Compound, Space group, Theory, Cell volume per atom [Å3/atom]
tetragonal Co1 O4 Tl6, P4₂/nmc, PBE+U, 27.2
orthorhombic Pt3 Se8 Ta2, Pbam, SevenNet-0+D3(BJ) (machine-learned potential), 21.0